Calculated properties

Crystal, Case, Theory, Remark, "Log10 of the rate constant of crossing the barrier in s⁻¹ (from the adsorbed state, 300 °C)", "Log10 of the rate constant of crossing the barrier in s⁻¹ (from the adsorbed state, 400 °C)"
α-cristobalite SiO2(101) with 4.9 single silanols per nm², "reaction O-SnMe3* + NH3 → O-SnMe2(NH2)* + CH4 (co-reactant's ligand exchange; following O-H* + SnMe4 → O-SnMe3* + CH4; the grafted Sn is bonded to one O of the surface), 1.63 nm² cell", transition-state theory on HSE06-D3(BJ)//r2SCAN+rVV10 with a CCSD(T) cluster correction, r2SCAN+rVV10 missed its lab check on barriers; a higher saddle may lie on the way, -4.1, -1.8